Calculated properties

silver telluride Ag<sub>3</sub>Te<sub>2</sub> (Ibam, No. 72) by r2SCAN => plasma frequency ω<sub>p</sub> 3.42 eV, r.m.s. Fermi speed 5.06 ×10⁵ m/s, λ × ρ<sub>0</sub> 23.9 ×10⁻¹⁶ Ω m², min. plasma freq. 1.78 eV, maximum plasma frequency 4.54 eV, resistivity–mean free path product along the best axis 14.4 ×10⁻¹⁶ Ω m²
Pt3AuZn2 (P4/mmm) by r2SCAN => plasma frequency ω<sub>p</sub> 7.28 eV, r.m.s. Fermi speed 9.99 ×10⁵ m/s, λ × ρ<sub>0</sub> 9.62 ×10⁻¹⁶ Ω m², min. plasma freq. 7.19 eV, maximum plasma frequency 7.45 eV, resistivity–mean free path product along the best axis 9.34 ×10⁻¹⁶ Ω m²
Sc-Mn-Zn compound ScMnZn<sub>4</sub> (F-43m, No. 216) by r2SCAN => plasma frequency ω<sub>p</sub> 2.69 eV, r.m.s. Fermi speed 3.16 ×10⁵ m/s, λ × ρ<sub>0</sub> 22.7 ×10⁻¹⁶ Ω m²
Y2Sc2Si2N (I4/mmm) by r2SCAN => plasma frequency ω<sub>p</sub> 2.18 eV, r.m.s. Fermi speed 2.32 ×10⁵ m/s, λ × ρ<sub>0</sub> 28.5 ×10⁻¹⁶ Ω m², min. plasma freq. 2.02 eV, maximum plasma frequency 2.26 eV, resistivity–mean free path product along the best axis 26.2 ×10⁻¹⁶ Ω m²
Ni<sub>3</sub>SiB (C2/m, No. 12) by r2SCAN => plasma frequency ω<sub>p</sub> 3.29 eV, r.m.s. Fermi speed 3.83 ×10⁵ m/s, λ × ρ<sub>0</sub> 18.9 ×10⁻¹⁶ Ω m², min. plasma freq. 2.47 eV, maximum plasma frequency 4.15 eV, resistivity–mean free path product along the best axis 12.8 ×10⁻¹⁶ Ω m²
Sc-Cu-In compound ScCuIn<sub>2</sub> (I4/mmm, No. 139) by r2SCAN => plasma frequency ω<sub>p</sub> 4.68 eV, r.m.s. Fermi speed 7.74 ×10⁵ m/s, λ × ρ<sub>0</sub> 17.9 ×10⁻¹⁶ Ω m², min. plasma freq. 3.28 eV, maximum plasma frequency 5.24 eV, resistivity–mean free path product along the best axis 14.6 ×10⁻¹⁶ Ω m²
MnCo2 (Cmmm) by r2SCAN => plasma frequency ω<sub>p</sub> 4.42 eV, r.m.s. Fermi speed 6.07 ×10⁵ m/s, λ × ρ<sub>0</sub> 17.3 ×10⁻¹⁶ Ω m², min. plasma freq. 4.30 eV, maximum plasma frequency 4.49 eV, resistivity–mean free path product along the best axis 16.0 ×10⁻¹⁶ Ω m²
calcium palladium gallium germanide Ca<sub>2</sub>Pd<sub>4</sub>Ga<sub>3</sub>Ge (P-4m2, No. 115) by r2SCAN => plasma frequency ω<sub>p</sub> 4.65 eV, r.m.s. Fermi speed 5.46 ×10⁵ m/s, λ × ρ<sub>0</sub> 13.4 ×10⁻¹⁶ Ω m², min. plasma freq. 3.78 eV, maximum plasma frequency 5.02 eV, resistivity–mean free path product along the best axis 10.9 ×10⁻¹⁶ Ω m²